Simulation summary

Formula & Case & Theory & Remark & Result \\
\hline
interstitial H in a stack with an a-Al2O3 dielectric and Pt(111) top and bottom electrodes & 8.7 Å from the electrode's outer plane at interface 1, in the amorphous Al2O3, 9.9×10¹³ per cm² & hybrid DFT (HSE06) & one site in one model; includes a wider rearrangement of the stack; a lone defect's would differ; run without spin; only one void was searched; not checked against measurements & formation energy with EF at the electrode Fermi level, relative to H2 molecules 0.26 eV \\
I atom transfer from adsorbed AlCl2I to the Al-terminated Al3Ti(110) surface, leaving AlCl2* & - & optB88-vdW//rev-vdW-DF2 & this method puts whole depositions too far uphill & surface reaction energy ΔE, each adsorbate in its own cell 0.08 eV \\